Simulation summary

bixbyite In2O3 [Ia-3], Hg on In's site, charge 0, spin 1/2, on the In site with 6 O at a mean 2.19 Å, about C2 symmetry, nucleus: In with 6 O at 2.12 to 2.23 Å, 2.23 Å from the atom with the most spin, mean of 2 alike by r2SCAN on HSE06 geometries (remark: the isotropic part lacks core polarization) -> A_iso(¹¹⁵In) -60.9 MHz, b(¹¹⁵In) (A∥ = a + 2b) -0.59 MHz
zincblende InP, phosphorus antisite on the indium site neighboring a substitutional silicon impurity at the indium site, charge +2, spin 1/2, about Cs symmetry, nucleus: In with 4 P at 2.54 to 2.63 Å, 6.7 Å from the atom with the most spin by HSE (remark: the isotropic part lacks core polarization) -> A_iso(¹¹⁵In) 125 MHz, b(¹¹⁵In) (A∥ = a + 2b) 12.2 MHz
ZnGaInO4 [#10], substitutional magnesium impurity at the zinc site neighboring a substitutional tungsten impurity at the indium site, Ga and Zn ordered in rows, charge +1, spin 1, on the In site with 6 O at a mean 2.19 Å, about C1 symmetry, nucleus: In with 6 O at 2.14 to 2.24 Å, 3.34 Å from the atom with the most spin, mean of 2 alike by HSE (remark: sensitive to the k-mesh; the isotropic part lacks core polarization) -> A_iso(¹¹⁵In) 236 MHz, b(¹¹⁵In) (A∥ = a + 2b) 2.65 MHz
rutile SnO2 [#136], substitutional indium impurity at the tin site neighboring a substitutional indium impurity at the tin site, charge -1, spin 1/2, about Cs symmetry, nucleus: In with 6 O at 2.06 to 2.21 Å, part of the defect, 2.21 Å from the atom with the most spin by r2SCAN on HSE06 geometries (remark: the isotropic part lacks core polarization) -> A_iso(¹¹⁵In) -64.4 MHz, b(¹¹⁵In) (A∥ = a + 2b) -1.54 MHz
monoclinic HfO2, substitutional indium impurity at the hafnium site neighboring copper at an interstitial site, charge +1, spin 1/2, about C1 symmetry, nucleus: In with 7 O at 2.11 to 2.38 Å and 1 Cu at 2.51 Å, part of the defect, 2.51 Å from the atom with the most spin by PBEsol on HSE06 geometries (remark: the isotropic part lacks core polarization) -> A_iso(¹¹⁵In) -24.0 MHz, b(¹¹⁵In) (A∥ = a + 2b) -0.44 MHz